- ScF3 (P3121): DD-r2SCANH calculated E_g 11.60 eV
- Bi3GaSe6 (P21/m): r2SCAN+rVV10 calculated E_g 1.23 eV
- Li3Mn4CuP4 (P4/nmm): HSE calculated E_g 0.61 eV
- GaZrO4 (C2/m): r²SCAN calculated E_g 3.19 eV